DFT results

interstitial Cl in amorphous In-Ga oxide (In:Ga = 1:5), at a site where it rests at charge -1 as a chloride ion, with Cl bonded to Ga at 2.38 Å, Ga at 2.56 Å, Fermi level at the conduction band minimum, against ½Cl2
functional: DD-PBE0
remark: a learned potential made the glass; not checked against measurements; one site in one model; includes a lasting rearrangement of the glass
formation energy at charge -1: -1.29 eV

H adatom on Ru(0001) precovered with 3.9 CO per nm², surface cell area 1.02 nm²
functional: r²SCAN+rVV10//rev-vdW-DF2
remark: the same calculation in rev-vdW-DF2 missed its lab check on clean surfaces
E_f [reference species: H2(g)]: -0.68 eV
E_ads − E_ads(clean surface), positive if weaker: 0.05 eV

CNH2* on the Si-terminated RhSi(011) surface (MnP structure type, axes b < a < c)
functional: optB88-vdW//rev-vdW-DF2
remark: the same calculation in rev-vdW-DF2 missed its lab check
E_form (ref. CH4(g), NH3(g), H2(g)): 1.96 eV

Mo(HCl)N* on the Mo/N-terminated β-Mo2N(001) surface
functional: rev-vdW-DF2
remark: this method missed its lab check; some starts fell apart, so it may be short-lived
formation energy taking Mo(s), HCl(g), NH3(g) and H2(g) as the reference states: 0.62 eV

SiHF2 adsorbed on Co/Si-terminated CoSi2(110)
functional: r²SCAN+rVV10//rev-vdW-DF2
remark: the same calculation in rev-vdW-DF2 missed its lab check
E_form (ref. HF(g), SiH4(g), H2(g)): -3.73 eV

CHCHCHCHC on CsCl-type RuSi(110) terminated by both Ru and Si
functional: optB88-vdW//rev-vdW-DF2
remark: the same calculation in rev-vdW-DF2 missed its lab check; the surface itself rearranges
ΔEf [CH4(g)/H2(g) reference]: 5.68 eV

an interstitial O2 molecule in amorphous In-Ga-Zn oxide (In:Ga:Zn = 5:1:6), at a site beside a void where it rests at charge 0 as a triplet O2 molecule, with O bonded to Zn at 2.33 Å, and O bonded to In at 2.56 Å, Fermi level at the conduction band minimum, against O2 gas
functional: DD-PBE0
remark: a learned potential made the glass; not checked against measurements, and a related check on crystals missed; without dispersion; one site in one model
formation energy at charge 0: 1.50 eV
formation energy at charge -2: -0.16 eV

CHCO adsorbed on Mo(111)
functional: optB88-vdW//rev-vdW-DF2
remark: the same calculation in rev-vdW-DF2 missed its lab check
E_form (ref. CH4(g), H2O(g), H2(g)): 1.12 eV